First-principles data

DFT (PBEsol) gives Sn/Zr(0001) (single adatom) a closest Zr separation at the energetically most favourable adsorption site of 2.92 Å, a vertical adatom height in the most favourable adsorption site, referenced to the clean surface's outermost atom of 2.27 Å and an absolute value of the Hirshfeld-projected spin moment on the adatom, most stable site of 0.00 μB.